Hf$_{2}$MnRh (110) surface (P4/mmm), 8.9 Å film; r2SCAN; average DOS within approximately ±0.2 eV of the Fermi level: 0.521 states/eV per atom; spin polarization around the Fermi energy: -32.71 %; largest on-site spin moment: 3.501 Bohr magnetons
barium chromate(VI) (BaCrO$_{4}$) (I4$_{1}$/amd), Cs substitutional on Ba, 1 in 6; LDA (remark: doubtful); total spin magnetic moment of the cell: 0.915 Bohr magnetons; largest on-site spin moment: 0.071 Bohr magnetons
Cs$_{4}$Li$_{4}$Se$_{3}$S (Cm); HSE06; calculated density: 2.991 g/cm³; mean distance to the closest neighbouring atom: 2.707 Å; cell parameter a: 10.69 Å; b lattice parameter: 10.74 Å; c lattice constant: 8.454 Å; cell angle beta (conventional cell): 108.6 °
TaMnCo$_{2}$ (Fm-3m); PBEsol; average DOS within approximately ±0.2 eV of the Fermi level: 0.681 states/eV per atom; mean magnitude of the group velocity on the Fermi surface: 3.112 10⁵ m/s; spin polarization around the Fermi energy: 50.33 %; isotropic shear modulus μ (Hill approximation): 87.06 GPa; Young's modulus E in the Hill approximation: 230.6 GPa; elastic stiffness coefficient c$_{11}$: 297.6 GPa
Sr2PdIn2Sn4 (I4/mmm), La substituting for Sr, 1 in 8; HSE06; average DOS within approximately ±0.4 eV of the Fermi level: 0.422 states/eV per atom
Ir$_{2}$IBr$_{5}$ (P1); rVV10; E$_{form}$: -0.55 eV/atom
Sc$_{2}$NbZn (110) surface (P4/mmm), 8.7 Å film; r2SCAN+SOC; work function φ: 3.83 eV
Ag$_{4}$TeSe$_{5}$ (I4/m); HSE06 (remark: doubtful: it includes the strain energy of another functional's geometry); E$_{form}$: -0.03 eV/atom
LiZn$_{2}$GaO$_{4}$ (I-42m), Cu substitutional on Zn, 1 in 8; optB88-vdW; calculated widest band gap in the vicinity of the Fermi level: 1.177 eV; calculated E$_{LUMO}$ − E$_{HOMO}$: 0.000 eV
Y$_{2}$HfP$_{3}$ (P-3m1); PBEsol; average DOS within approximately ±0.4 eV of the Fermi level: 0.256 states/eV per atom
MgSc$_{2}$SnO$_{6}$ (10-10) surface (P-3m1), 11.6 Å film; HSE06; calculated E$_{gap}$: 2.71 eV
BaMg2Ag4 (I4/mmm), neutral H interstitial, 28-atom cell, from the pure elements; PBEsol; formation energy E$_{f}$: 0.08 eV
PtTe$_{5}$ (100) surface (P2/m), 10.2 Å film; vdW-DF3-opt2; work function φ: 4.96 eV
Li$_{4}$CuNBr$_{2}$ (Immm), S substitutional on Br, 1 in 10; HISS; total spin magnetic moment of the cell: 1 Bohr magnetons
Mg$_{2}$Pt$_{3}$Si (R-3m); PBEsol; atomic volume: 15.9 Å³ per atom
In2CuMnS4 (I-42m), Tl substituting for In, 1 in 8; rMS-RPBEl (remark: doubtful: the cells may differ in a second way, such as a distortion that only some of them made, so their differences needn't come from the stated change); average DOS within approximately ±0.4 eV of the Fermi level: 0.204 states/eV per atom; spin polarization around the Fermi energy: -31.85 %; total spin magnetic moment of the cell: 19.03 Bohr magnetons